DFT results

HSE06 predicts that Ti2NiZn5 (I4/mmm) (-1% biaxial strain in the (110) plane) has an average volume per atom of 14.1 Å3/atom.